Simulation summary

Formula; Symmetry; System; Theory; Remark; Result
4H-SiC; -; B_{Si}-F_{C} complex, lowest formation energy configuration for each q; HSE06; "it may have changed its form; not checked against measurements"; change in defect formation energy at +2% biaxial strain in the (001) plane for charge state +2, with the Fermi level at the VBM 156 meV
α-Al2O3; R-3c; F on O's site next to F on O's site, in its lowest form at each charge; HSE06; "it may have changed its form; not checked against measurements"; change in defect formation energy at +2% biaxial strain in the (001) plane for charge state -2, with the Fermi level at the VBM -1419 meV
quartz (SiO2); P3221; Ag_{i} defect, lowest formation energy configuration for each q; HSE06; "a doubtful state; it may have changed its form; not checked against measurements"; change in defect formation energy at +2% biaxial strain in the (001) plane for charge state -1, with the Fermi level at the VBM -394 meV
wurtzite AlN; P63mc; Zn_{Al} defect, lowest formation energy configuration for each q; HSE06; "a charge isn't stable at this strain; not checked against measurements"; change in defect formation energy at +2% biaxial strain in the (001) plane for charge state +1, with the Fermi level at the VBM -68 meV
ordered Hf0.5Zr0.5O2; Pc; V_{O}-V_{O} complex, ordered alloy, lowest-energy configuration for each charge state; HSE06; "the supercell may bias an open shell's anisotropy; a charge isn't stable at this strain; not checked against measurements"; change in defect formation energy at +2% biaxial strain in the (001) plane for charge state +1, with the Fermi level at the VBM 51 meV
wurtzite GaN; P63mc; B_{Ga}-F_{N} complex, lowest formation energy configuration for each q; HSE06; "a charge isn't stable at this strain; not checked against measurements"; strain-induced shift in formation energy under +2% in-plane biaxial strain on (001), charge state q = 0 817 meV
baddeleyite-type HfO2; -; F_{i} defect, lowest formation energy configuration for each q; HSE06; "it may have changed its form; not checked against measurements"; change in defect formation energy at +2% biaxial strain in the (001) plane for charge state -1, with the Fermi level at the VBM -87 meV